{"compound": "ScAlN₂", "space_group": "#156", "system": "(0001)-plane biaxial strain: -0.8%", "method": "r2SCAN", "remark": "without LO-TO splitting", "top optical phonon [cm-1]": 781}
{"compound": "InGa₃P₂As₂", "space_group": "#160", "system": "+3.38% [0001]/[11̄00] shear strain", "method": "MACE-MPA-0 (machine-learned potential)", "energy relative to the unstrained cell [meV/atom]": 2.413, "shear stress [GPa]": 0.967}
{"compound": "Si₂CGe", "space_group": "#186", "method": "r2SCAN", "remark": "without LO-TO splitting", "top optical phonon [cm-1]": 746}
{"compound": "InGa₄BAs₆", "space_group": "#156", "system": "lattice fixed to that of InGa₄BP₆", "method": "r2SCAN", "mean distance to the nearest neighbour [Å]": 2.291, "mean distance from the As site to its first shell of neighbours [Å]": 2.343}
{"compound": "Ta₃W₂Nb", "space_group": "#123", "method": "SG4", "volume [Å³/atom]": 17}
{"compound": "In₃GaSe₂S₂", "space_group": "#8", "system": "at p = 1.5 GPa", "method": "r²SCAN+D3(BJ)", "longest distance from Se to its first shell of neighbours [Å]": 2.682, "change in volume [%]": -5.916}
{"compound": "In₂Al₂PSb₃", "space_group": "#115", "method": "PBEsol", "mean electron mass [m_e]": 0.05}
{"compound": "Ti₂IClBr₄", "space_group": "#6", "system": "lattice fixed to that of Zr₂IClBr₄", "method": "HSE06+D3(BJ)", "calculated smallest direct gap [eV]": 1.727}
{"compound": "InFeB₂O₆", "space_group": "#148", "system": "uniaxial strain ε = -1% along [112̄0]", "method": "r²SCAN+rVV10", "remark": "not the ground state", "calculated band gap [eV]": 1.7}
{"compound": "Cs2Pb2I2Cl3Br", "space_group": "Amm2", "method": "r2SCAN", "hole mass (harmonic mean over directions) [m_e]": 0.244, "highest zone-centre vibration of the computed cell [cm⁻¹]": 216.8}
{"compound": "Cd₅Hg₃S₈", "space_group": "#156", "method": "r2SCAN", "lattice constant a [Å]": 4.176, "lattice constant c [Å]": 27.16, "density [g/cm³]": 5.748, "mean distance to the nearest neighbour [Å]": 2.551}
{"compound": "WNb₂VC₄", "space_group": "#25", "method": "PBEsol", "lowest optical phonon at the zone centre (negative if imaginary) [cm⁻¹]": 148.7, "electron-phonon coupling constant λ": 1.061, "electrons' mean free path at 300 K [nm]": 1.730}
{"compound": "RuRhPtAl3", "space_group": "Amm2", "method": "HSE06", "density of states within about 0.2 eV of the Fermi level [states/eV per atom]": 0.151}
{"compound": "TiMo2TaSi4", "space_group": "Pmm2", "method": "r2SCAN", "density of states within about 0.2 eV of the Fermi level [states/eV per atom]": 0.427}
{"compound": "In₂TaNbO₈", "space_group": "#3", "system": "+1.5% (010) biaxial strain, out-of-plane dimension fixed", "method": "PBEsol", "remark": "without LO-TO splitting", "top optical phonon [cm-1]": 769}
{"compound": "SrBi2HfO6", "space_group": "R3", "system": "at 4 GPa", "method": "r2SCAN", "lattice constant a [Å]": 5.965, "density [g/cm³]": 8.652, "mean distance to the nearest neighbour [Å]": 2.163, "mean distance from the Hf site to its 6 nearest neighbours [Å]": 2.101}
{"compound": "YZr₂N₃", "space_group": "#139", "system": "(001)-plane biaxial strain: -1%", "method": "r2SCAN", "density of states within about 0.2 eV of the Fermi level [states/eV per atom]": 0.252, "energy relative to the unstrained cell [meV/atom]": 4.448, "mean in-plane stress, positive in tension [GPa]": -5.623}
{"compound": "YNiAs", "space_group": "#194", "method": "PBEsol", "energy of formation [eV/atom]": -1.1}
{"compound": "K₂SnCl₆", "space_group": "#164", "method": "SOGGA", "remark": "doubtful", "hole mass (harmonic mean over directions) [m_e]": 1.588}
{"compound": "Sn7Si", "space_group": "R3m", "method": "r2SCAN", "lattice constant a [Å]": 4.547, "lattice constant c [Å]": 44.61, "density [g/cm³]": 5.358, "mean distance to the nearest neighbour [Å]": 2.749, "shortest distance from Si to its first shell of neighbours [Å]": 2.610, "longest distance from Si to its first shell of neighbours [Å]": 2.733}
{"compound": "Cu₂VTe₄", "space_group": "#111", "method": "rVV10", "calculated band gap [eV]": 0.0}
{"compound": "HfRhBi", "space_group": "F-43m", "method": "r2SCAN", "hole mass (harmonic mean over directions) [m_e]": 0.219, "shear modulus (Hill average) [GPa]": 56.13, "Young's modulus (Hill average) [GPa]": 148.5, "elastic constant C11 [GPa]": 215.9, "elastic constant C12 [GPa]": 101.6}
{"compound": "GaBP₂", "space_group": "#160", "system": "(101̄0)-plane biaxial strain: +1%", "method": "HSE06", "calculated smallest direct gap [eV]": 2.009}
{"compound": "Al₆P₃As₂Sb", "space_group": "#156", "method": "PET-MAD-S 1.6 (machine-learned potential)", "elastic constant C44 [GPa]": 33.55, "Poisson's ratio (Hill average)": 0.264, "Vickers hardness (empirical estimate) [GPa]": 5.967, "longitudinal speed of sound in a polycrystal [km/s]": 6.200, "transverse speed of sound in a polycrystal [km/s]": 3.509, "elastic Debye temperature [K]": 410.3}